Computed values

[BLYP] hexagonal Zr4SnC2Se (P-6m2), neutral missing zirconium atom (site 2 of 2), 32-atom simulation cell (remark: doubtful): density of states within about 0.4 eV of the Fermi level = 0.298 states/eV per atom
[HSE06] orthorhombic La2Ni2Zn(100) surface (Immm), 8.6 Å thick film (remark: doubtful: it includes the strain energy of another functional's geometry): surface energy = 1.02 J/m2
[r²SCAN] orthorhombic PdNiIn4 (Fmmm), magnesium-on-indium substitution, site fraction 1/16: substitution energy = -0.25 eV
[LDA] WRu5, (10-10) film, about 8 Å thick ({11-20} on the underlying hexagonal axes), with Cu for the outermost Ru: computed band gap = 0.00 eV
[r²SCAN] Cu2HgGeTe3S (Cm): energy of mixing from Cu2HgGeS4 and Cu2HgGeTe4 in the I-42m structure = 21.48 meV/atom
[evGW0@r2SCAN] monoclinic ordered GaSe0.5S0.5 (P2/m), nanosheet, 1-layer slab: computed band gap = 4.25 eV
[LDA] monoclinic Ga5AlAs2Sb4 (Pm), neutral antimony interstitial, 24-atom supercell, elemental reference states (remark: doubtful: it includes the strain energy of another functional's geometry): formation energy = 2.66 eV
[PBEsol] tetragonal BaScSn(100) surface (P4/nmm), 12.4 Å thick film: surface energy = 0.84 J/m2
[vdW-DF2] K2LiAgSe2 (P-4m2): shear modulus (Hill average) = 12.65 GPa, Young's modulus (Hill average) = 32.59 GPa, energy of mixing from KAgSe and KLiSe in the P4/nmm structure = 0.795 meV/atom, Poisson's ratio (Hill average) = 0.288, longitudinal speed of sound in a polycrystal = 3.475 km/s, transverse speed of sound in a polycrystal = 1.896 km/s
[r²SCAN] Hf2RuSi2 (C2/m), Mn substituting for Ru, 1 in 6: substitution energy = 1.09 eV
[HSE06] Cu7Ge (Fm-3m), neutral Cu vacancy (next to 12 Cu), 32-atom cell, Ge-rich (remark: doubtful: it includes the strain energy of another functional's geometry): formation energy = 0.57 eV
[HSE06] trigonal Ta10Ga6C (P-31m), silicon-on-gallium substitution, site fraction 1/12: substitution energy = -1.01 eV
[mBEEF] hexagonal HfZr2N3 (P-6m2), neutral missing zirconium atom (site 3 of 3), 48-atom supercell, elemental reference states (remark: doubtful: it includes the strain energy of another functional's geometry): formation energy = 3.76 eV
[PBEsol] trigonal Ta3WCo8 (P3m1), neutral missing cobalt atom (site 3 of 4), 36-atom simulation cell: mean outward shift of the defect site's first shell of neighbours = -0.092 Å, largest shift of a host atom = 0.152 Å
[HSEsol+SOC] monoclinic Ta2PtPd4(001) surface (C2/m), 12.6 Å thick film: computed band gap = 0.00 eV
[HSE06] hexagonal Y3Ag3Si2Ge (P-62m) (remark: doubtful: it includes the strain energy of another functional's geometry): formation energy = -0.70 eV/atom